* a-InGaZnO4 model prepared by cooling at 3 K/ps, H atom (of a hydroxyl; nearest O at 0.968 and 2.46 Å; its O has Zn at 1.96 Å (which has 4 O), Zn at 2.01 Å (5 O)) at an O vacancy holding two H (charge +2; as one H on metal and a hydroxyl; the missing O was bonded to 1 In, 1 Ga and 1 Zn; nearest metals In at 2.0 Å, Ga at 2.0 Å, Zn at 2.5 Å, Zn at 2.9 Å and Ga at 2.9 Å): r²SCAN (remark: such values missed their lab check, which had only other elements; a learned potential made the glass) quadrupole coupling C_Q of ²H 0.295 MHz, field-gradient asymmetry η 0.02